Simulation summary

compound & symmetry & case & method & VBM depth below vacuum [eV] \\
\hline
Ca4BiTe2I & I4/mmm & (100) surface, 6.3 Å film & PBEsol & 4.35 \\